Calculated properties

At the r2SCAN+rVV10 level, the reaction Al-O + H2 → Al-H + H-O of one molecule with one Al-O bond in LaAlO3 glass (at the barrier top, for a typical 1.76 Å bond whose attacked Al has 4 O neighbours and whose leaving O has 2 Al and 1 La neighbours at 113° and 125° to the bond) (remark: a learned potential made the glass; other bonds change too; the attacked bond doesn't fully break) shows a net Bader charge of the aluminum atom under attack of 2.46 e, a q_Bader(leaving O) of -1.50 e, a net atomic charge of the molecule's attacking H from Bader analysis of -0.56 e and a Bader charge on the transferred H atom of 0.48 e.